Compound; Symmetry; Case; measured; Functional; Remark; Computed minimum direct band gap [eV]
MgCdHg2Te4; Pmm2; -1.5% uniaxial strain along [001]; -; HSE06@PBE; -; 0.981
S2W; -; ultrathin sheet; -; HSE06@PBE; -; 2.482
SbFeO2F2; C2/c; at 8 GPa; -; DFT-LDA; doubtful: the gap is so narrow that the bands may be crossed or inverted; 0.144
cubic perovskite BaO3Zr; -; (001) plane strained biaxially by -0.75%; unstrained BaO3Zr (cubic perovskite, Pm-3m): smallest direct gap = 5.3 eV (Gamma-Gamma); HSE06@PBE; -; 5.243
trigonal GaN2Sc; #156; -; -; GW (G0W0@PBE); -; 3.188
tetragonal HLiO; #129; uniaxial strain ∥ [110]: -0.8%; -; PBE0@PBE; -; 6.937
trigonal Cd2MgO3; #164; -; -; revPBE; -; 0.637
monoclinic AlCu3In2O6; #12; -; -; GLLB-SC; -; 2.402